DFT results

| Formula | Space group | System | Theory | Result |
|---|---|---|---|---|
| Nb5V5Pd2 | Pmmm | 1 + 1 superlattice | r²SCAN | density 8.235 g/cc; average distance from each atom to its closest neighbor 2.681 Å; a 4.428 Å; b-axis length 4.513 Å; unit cell dimension c 9.404 Å; average bond length from V to its 8 closest atoms 2.722 Å |
| Ti2MgZnGa2 | P-6m2 | 1 + 1 superlattice | r²SCAN | density 5.620 g/cc; average distance from each atom to its closest neighbor 2.630 Å; a 4.330 Å; unit cell dimension c 5.912 Å; average bond length from Zn to its 3 closest atoms 2.500 Å; average bond length from Mg to its 3 closest atoms 2.500 Å |